Computed values

With HSE06 hybrid DFT, we obtain for a defect pair of a silicon vacancy and substitutional arsenic on the silicon site (VSi–AsSi) in 4H-silicon carbide (space group P6_3mc) (4H polytype, charge -2, spin 1/2, on the quasi-cubic site of Si and the quasi-cubic site of Si, about C1 symmetry, nucleus: C with 3 Si at 1.83 to 1.84 Å, with the most spin) an isotropic HFCC for ¹³C of 115 MHz, a ¹³C anisotropic hyperfine parameter b (A∥ = a + 2b) of 58.9 MHz, a Voronoi spin population of the atom of 0.677 electrons, a PAW-sphere s spin population of the atom of 0.027 electrons and a Np↑ − Np↓ in the atom's PAW sphere of 0.335 electrons.